Computed values

w-aluminum nitride, antisite nitrogen on the aluminum sublattice, charge -1, spin 1/2, about Cs symmetry, nucleus: Al with 4 N at 1.89 to 1.90 Å, 5.89 Å from the atom with the most spin, mean of 2 alike by r²SCAN on HSE06 geometries (remark: the isotropic part lacks core polarization) => isotropic hyperfine parameter a for ²⁷Al 2.84 MHz, ²⁷Al anisotropic hyperfine constant b (A∥ = a + 2b) 0.26 MHz
α-aluminium oxide (No. 167), interstitial carbon, charge +3, spin 1/2, about C1 symmetry, nucleus: Al with 6 O at 1.75 to 2.17 Å, 2.43 Å from the atom with the most spin by HSE06 (remark: a lower, rearranged state exists; the isotropic part lacks core polarization) => isotropic hyperfine parameter a for ²⁷Al 16.3 MHz, ²⁷Al anisotropic hyperfine constant b (A∥ = a + 2b) 1.40 MHz